{"compound": "MgCp2 adsorbed on amorphous SiO2 with 4.1 OH per nm²", "system": "coverage 0.69 per nm², intact", "method": "r2SCAN+rVV10", "remark": "partly dissociated, with a bond stretched by over 18%; one small patch, and a learned potential made the glass; the surface is metastable, as it has a lower form", "nonlocal dispersion term of the adsorption energy [eV]": -0.54}
{"compound": "substitutionally Ag-doped Σ5 (210)[001] symmetric tilt GB in fcc Cu", "system": "one Ag atom per 0.14 nm² of boundary, pulled along its normal at 0 K with the lateral lattice held, 30-site bicrystal 3.6 Å across at its narrowest with boundaries 12 Å apart, strain counted from the clean bicrystal's length", "method": "r2SCAN", "remark": "not fully relaxed", "radius of the largest void, to the nearest nucleus (at 21% strain) [Å]": 2.8, "largest lateral slip between neighbouring atoms (at 21% strain) [Å]": 1.2}
{"compound": "the reaction hfac* + CH3OH* → Hhfac* + CH3O* on Ir(211)", "system": "Hhfac: hexafluoroacetylacetone (enol), hfac: hexafluoroacetylacetonate", "method": "optB88-vdW//rev-vdW-DF2", "remark": "not checked against measurements", "reaction energy (each species adsorbed separately) [eV]": -0.36}
{"compound": "m-hafnium(IV) oxide", "system": "Ba_Hf–F_O center, in its lowest form at each charge", "method": "DD-r2SCAN", "remark": "not checked against measurements", "relaxation volume (charge -3, Fermi level at the valence band top) [Å³]": 22.7, "relaxation volume (charge -3, Fermi level at the conduction band bottom) [Å³]": 19.0, "slope of the formation energy with tensile biaxial strain in the (001) plane (charge -3, Fermi level at the valence band top) [meV/%]": -344, "slope of the formation energy with tensile strain under uniaxial stress along [100] (charge -3, Fermi level at the valence band top) [meV/%]": -188}
{"compound": "cubic gallium monophosphide", "system": "Mg_Ga–H_i center, charge -1, spin 1/2, about Cs symmetry, nucleus: P with 1 H at 1.55 Å, 3 Ga at 2.34 to 2.49 Å and 1 Mg at 2.49 Å, 2.49 Å from the atom with the most spin", "method": "HSE06", "remark": "this charge is never the stable one; the isotropic part lacks core polarization", "principal ³¹P hyperfine value (smallest in size) [MHz]": 449, "principal ³¹P hyperfine value (middle in size) [MHz]": 508, "principal ³¹P hyperfine value (largest in size) [MHz]": 561}
{"compound": "MgO", "space_group": "Fm-3m", "system": "Hg on Mg's site, charge +2, spin 1, about Oh symmetry", "method": "r2SCAN on HSE06 geometries", "net spin on all the Hg atoms [electrons]": 0.39, "net spin on all the Mg atoms [electrons]": 0.00, "net spin on all the O atoms [electrons]": 1.61}
{"compound": "SiO2 on Si(110)", "system": "Si atom (bonded to 1 H at 1.48 Å, 1 O at 1.76 Å and 2 Si at 2.33 to 2.34 Å; bonded to the added H; 0.9 Å into the Si from the interface) at interstitial H (charge +1; 0.1 Å into the amorphous SiO2 from the interface) in a stack", "method": "r2SCAN ΔSCF on HSE06 geometries", "remark": "atoms' shifts narrowly missed their lab check; one small model of the interface; atoms move off their sites; the frozen core made Si's shifts 12% too large in test molecules", "core-level Si 2p binding-energy shift (relative to the same atom without the defect) [eV]": 0.93}
{"compound": "gaseous CoCp(C2Me2)(CO)", "system": "name: (2-butyne)(carbonyl)(cyclopentadienyl)cobalt", "method": "r2SCAN-D4//ωB97X-D3(BJ)", "remark": "not checked against measurements", "anion vertical detachment energy (the anion is rearranged) [eV]": 1.60}
{"compound": "HfZrO4 (hafnium zirconate)", "space_group": "Pc", "system": "La_Hf–V_O center, polar orthorhombic phase, Hf and Zr in alternate (001) planes, charge 0, spin 1/2, on the O site with 2 Hf and 1 Zr at a mean 2.11 Å, about C1 symmetry, nucleus: O with 1 Hf at 2.10 Å, 2 Zr at 2.13 to 2.26 Å and 1 La at 2.49 Å, 5.95 Å from the atom with the most spin", "method": "PBEsol on HSE06 geometries", "remark": "the sign means little, as η is near 1", "quadrupole coupling eQVzz/h of ¹⁷O [MHz]": -1.26}
{"compound": "V_As–Cl complex near the Al2O3/cation-terminated In0.5Ga0.5As(001) interface", "system": "2.0 Å into the In0.5Ga0.5As from interface 1, the upper cation-terminated (001) face of In0.5Ga0.5As against Al2O3", "method": "r2SCAN", "remark": "one site in one model; a metastable level in HSE06; the same calculation in HSE06 missed its lab check", "transition level above valence band of In0.5Ga0.5As (+1/0) [eV]": 0.09}
{"compound": "cubic diamond (carbon)", "system": "Ge_C–C_i center, charge +1, spin 1/2, about C1 symmetry, nucleus: Ge with 4 C at 1.78 to 1.82 Å, part of the defect, 2.38 Å from the atom with the most spin", "method": "r2SCAN on HSE06 geometries", "remark": "the isotropic part lacks core polarization", "isotropic ⁷³Ge hyperfine coupling a [MHz]": 3.68, "axial ⁷³Ge hyperfine coupling b (A∥ = a + 2b) [MHz]": -0.51}
{"compound": "N2 on the clean rutile SnO2(110) surface", "system": "coverage 0.78 per nm², intact", "method": "HSE06-D3//r2SCAN+rVV10", "remark": "depends on the slab's thickness", "adsorption energy (negative if bound) [eV]": -0.41}
{"compound": "atomic H adsorbed on Al-terminated θ-CuAl2(001) precovered with 3.8 (Cp) per nm²", "system": "1.83 nm² cell", "method": "RPBE//rev-vdW-DF2", "remark": "the same calculation in rev-vdW-DF2 missed its lab check on clean surfaces; the surface itself rearranges; the search may have missed a lower arrangement of the layer", "formation energy (against H2(g)) [eV]": -0.06}
{"compound": "(0001)-oriented α-Al2O3 with its surface hydroxylated to 15.3 bridging OH per nm²", "system": "C atom (in a molecule with no bond to the surface; bonded to 2 H and 2 C; one of 2 alike) of intact adsorbed (benzene)(1,3-cyclohexadiene)ruthenium, coverage 0.73 per nm²", "method": "r2SCAN+rVV10", "shortest bond length C-H [Å]": 1.09, "longest bond length C-H [Å]": 1.10, "shortest bond length C-C [Å]": 1.52, "longest bond length C-C [Å]": 1.53, "height above the adsorbate-free surface's top heavy atom [Å]": 5.3}
{"compound": "single V atom on freestanding monolayer 1H-MoSe2 with one Mo and its six coordinating Se atoms removed", "method": "rev-vdW-DF2 on r2SCAN+rVV10 geometries", "remark": "not checked against measurements; the top is a crossing of two electronic states; the empty opening is metastable; a trap on the path costs more to leave; leaving the opening costs more; this method shows no barrier at that structure", "barrier to pass through the sheet from where it lands [eV]": -0.06}
{"compound": "GaN(10-10):NH2,H (one NH2 per top Ga, one H per top N) + 6.1 HF nm⁻²", "system": "reaction HF(g) → HF(surface, split or whole), 0.99 nm² cell", "method": "HSE06//r2SCAN+rVV10", "remark": "not checked against measurements", "mean reaction energy (from zero up to this coverage) [eV]": -1.19, "mean reaction energy (from 4.1 per nm² up to this coverage) [eV]": -1.26}